Simulation summary

[EAM (force field)] D019 Co₃W, +2.4% biaxial strain in the (0001) plane: elastic strain energy = 15.78 meV atom⁻¹, mean in-plane stress (negative in compression) = 8.155 GPa